Simulation summary

1. interstitial H in amorphous Ga-Zn oxide (Ga:Zn = 1:2), 156-atom sample no. 7: DFT-HSE06 (remark: a learned potential made the glass; not checked against measurements; the RPA puts such levels lower in energy) charge transition level ε(+1/-1) below the CBM using the lowest-energy site of each charge state (-1 state restricted to the hydride) -0.50 eV, EC − ε(+1/-1) with each charge state at its lowest-energy site -0.48 eV
2. SiOCH, modeled as methylated amorphous SiO₂ with 2.8 Si-CH₃ and 1.4 OH per nm², reaction O-H* + Hf(NO3)4 → O-Hf(NO3)3* + HNO3, surface cell area 1.45 nm²: rev-vdW-DF2//r2SCAN+rVV10 (remark: r2SCAN+rVV10 missed its lab check on barriers; one patch of a glass that a learned potential made; the saddle covers only an earlier part of the step; the slab may have a lower form) energy barrier with respect to the adsorbed state 0.40 eV, ΔETS (vs. separated reactants) -0.44 eV
3. OH/H-terminated Ge(100)-(2×1) (one of each per dimer, all OH on the same side of the dimer row), band of the symmetric C-H stretch of CH3 bonded to N (mixed with the C-H stretch of CH2 bonded to C and N; 3 modes per cell) at the reacting site after the step O-H* + Hf(NEtMe)4 → O-Hf(NEtMe)3* + HNEtMe, 1.3 nm² surface cell: DFT-PBEsol (remark: the product may have lower forms) mean harmonic wavenumber weighted by IR intensity 2863 cm^-1
4. gaseous AlCl3(py), name: trichloro(pyridine)aluminium: binary-encounter-Bethe (BEB) theory on Hartree-Fock orbitals with an ωB97M-V threshold (remark: not checked against measurements) maximum total ionisation cross section by electron impact 22.6 Å², peak position of the electron-impact ionization cross section 74 eV
5. isolated neutral Si–Ba diatomic system, most stable electronic state found: scalar-relativistic r2SCAN HOMO eigenvalue at an interatomic distance of 2 Å -3.33 eV, HOMO eigenvalue at an interatomic distance of 2.2 Å -3.11 eV, HOMO eigenvalue at an interatomic distance of 2.4 Å -2.96 eV
6. low-density amorphous InGaZnO₄ (5.53 g/cm³), O atom (bonded to 2 Ga and 1 Zn; 2.95 Å from the defect) at an O vacancy holding one H (charge -1; as H on metal; the missing O was bonded to 1 In and 2 Ga; nearest metals Ga at 1.6 Å, In at 2.3 Å, Ga at 2.6 Å, Zn at 3.5 Å and Ga at 3.5 Å): DFT-r2SCAN (remark: not checked against measurements; a learned potential made the glass; metals trap two of the electrons, and in HSE06 such forms are almost never as stable as charge +1; includes a lasting rearrangement of the glass; without the cell's charged background, about 0.2 eV higher per unit of positive charge; with the core hole its sign may differ) O 1s XPS binding energy shift (initial-state approximation) referenced to the mean of all O sites in the defect-free film 0.29 eV, O 1s binding energy shift in the initial-state approximation, relative to the same atom without the defect 0.12 eV
7. gaseous OsOCl4, name: tetrachlorooxoosmium: ωB97M-V//ωB97X-D3(BJ) (remark: not checked against measurements) VEA 3.43 eV, adiabatic electron affinity 3.99 eV, vertical detachment energy of the anion 4.42 eV
8. transition state of the gas-phase reaction Al(CH3CH(CH3)O)(CH3)2 + Si(NH2)4 → Al(CH3)2(NH2) + Si(NH2)3(OCH(CH3)2), singlet path, step 2 of 2; second reactant: a molecular model of an amino group; surface modeled: silicon nitride: ωB97X-D3(BJ) imag. freq. (abs. value) 52 cm^-1, Hirshfeld group charge Q of the atoms originating from the first reactant -0.01 e